Calculations on an O atom (neighbours Zn at 1.96 Å (which has 4 O), Zn at 1.98 Å (4 O), In at 2.05 Å (4 O); 2.93 Å from the defect) at an O vacancy (charge +2; the missing O was bonded to 1 In and 2 Zn; nearest metals Zn at 1.9 Å, Zn at 2.3 Å, In at 2.4 Å, Zn at 3.3 Å and In at 3.3 Å) in amorphous InGaZnO$_{4}$ quenched at 270 K/ps with HSE06 ΔSCF on r2SCAN geometries (remark: not checked against measurements; a learned potential made the glass; without the cell's charged background, about 0.2 eV higher per unit of positive charge) yield a core-level O 1s binding-energy shift (relative to its element's mean in the defect-free film) of -0.04 eV.